{"compound": "La5Bi3", "space_group": "P63/mcm", "method": "r²SCAN+rVV10", "crystal density [g/cc]": 8.06, "energy above the convex hull of competing phases [meV/atom]": 14, "crystal binding energy relative to isolated atoms [eV per atom]": 4.61, "DOS at EF [per eV per atom]": 0.72}
{"compound": "Nb3Ta2C4", "space_group": "#12", "method": "GGA-PBEsol", "crystal density [g/cc]": 10.58, "energy above the convex hull of competing phases [meV/atom]": 31, "DOS at EF [per eV per atom]": 0.30}
{"compound": "cubic Ti2C", "method": "r²SCAN", "crystal density [g/cc]": 4.47, "crystal binding energy relative to isolated atoms [eV per atom]": 6.41, "DOS at EF [per eV per atom]": 0.376}
{"compound": "β-Nb2N", "system": "no spin", "method": "r²SCAN", "crystal density [g/cc]": 8.21, "crystal binding energy relative to isolated atoms [eV per atom]": 6.94, "DOS at EF [per eV per atom]": 0.374, "measured": "Nb2N (hexagonal, P63/mmc): density 8.31 g/cm³ (theoretical density)"}
{"compound": "Ga2Rh5Ge", "space_group": "#55", "method": "r²SCAN", "crystal density [g/cc]": 10.93, "energy above the convex hull of competing phases [meV/atom]": -26, "crystal binding energy relative to isolated atoms [eV per atom]": 5.14, "DOS at EF [per eV per atom]": 0.45}
{"compound": "cubic Laves phase Pt2Ca", "method": "r²SCAN", "crystal density [g/cc]": 12.78, "energy above the convex hull of competing phases [meV/atom]": -99, "crystal binding energy relative to isolated atoms [eV per atom]": 5.50, "DOS at EF [per eV per atom]": 0.68}
{"compound": "Hg3BeTe4", "space_group": "P-43m", "method": "r²SCAN+rVV10", "crystal density [g/cc]": 7.46, "energy above the convex hull of competing phases [meV/atom]": 28, "crystal binding energy relative to isolated atoms [eV per atom]": 2.22}
{"compound": "Zr6AuIn", "space_group": "Pm-3", "method": "r²SCAN", "crystal density [g/cc]": 8.28, "energy above the convex hull of competing phases [meV/atom]": 1, "crystal binding energy relative to isolated atoms [eV per atom]": 5.33, "DOS at EF [per eV per atom]": 0.89}